Compound	Symmetry	System	Method	Remark	Result
monoclinic SnHgPb2Se2S2	Pm, No. 6	-	PET-MAD-S 1.6 (machine-learned potential)	without LO-TO splitting	top zone-centre optical mode 312 cm⁻¹
orthorhombic intermetallic WAu3	Pmmn, No. 59	uniaxial [010] strain of -0.75%	OFR2	-	volume per atom 16.6 Å3/atom
cubic intermetallic UNi4Al	F-43m, No. 216	-	DFT-PBEsol	-	lowest zone-center optical phonon frequency (negative if imaginary) -52.02 cm⁻¹
orthorhombic titanium tin gallium oxide (Ti5SnGa2O2)	Amm2, No. 38	-	DFT-PBEsol	-	computed band-gap energy 0.00 eV
rhombohedral strontium calcium gallium oxide (SrCa2Ga4O9)	R32, No. 155	in the SrCa2In4O9 lattice	evGW0@r2SCAN	-	computed band-gap energy 2.67 eV
triclinic SnC2N2Se2	P-1, No. 2	at 3 GPa	r2SCAN+rVV10	doubtful	mh* (harmonic average over directions) 0.747 m_0
Sc2IrAgAl4	Amm2	-	MACE-MPA-0 (machine-learned potential)	-	formation energy per atom -0.60 eV/atom
tetragonal cesium niobium oxide (CsNbO3)	P4mm, No. 99	-	DFT-PBEsol	doubtful	mh* (harmonic average over directions) 1.582 m_0
alpha-Li3N	-	-	TASK	-	electron effective mass 0.34 m_0
SrCaP4O8	Cm	-	r2SCAN+D3(BJ)	-	photon energy at which the absorption coefficient reaches 10 μm⁻¹ 3.924 eV; 589 nm reflectivity 10.66 %; refractive index at a wavelength of 589 nm 1.970; extinction coefficient κ (λ = 589 nm) 0.000; refractive index at a wavelength of 193 nm 2.118; extinction coefficient κ (λ = 193 nm) 0.473
triclinic CuLiMgSiSTe3	P1, No. 1	-	GW (G0W0 from r2SCAN)	-	computed Eg^dir 2.107 eV; median optical transition energy 5.702 eV
monoclinic AuSr2AsO6	C2/m, No. 12	-	DFT-PBEsol	-	volume per atom 13.2 Å3/atom
hexagonal ordered Si0.5Sn0.5	P63mc, No. 186	+1% (0001) biaxial strain	DFT-PBEsol	-	energy difference ΔE with respect to the unstrained lattice 2.177 meV atom⁻¹; average in-plane normal stress (+ tensile, − compressive) 1.375 GPa
hexagonal intermetallic PtCoAl	P63/mmc, No. 194	-	DFT-r2SCAN	doubtful	bulk modulus B0 196 GPa
cubic intermetallic CsNa2Bi	Fm-3m, No. 225	-	DFT (LDA)	-	formation energy per atom -0.47 eV/atom
rhombohedral cesium rhodium sulfide (CsRhS2)	R3m, No. 160	-	MVS	-	mh* (harmonic average over directions) 1.409 m_0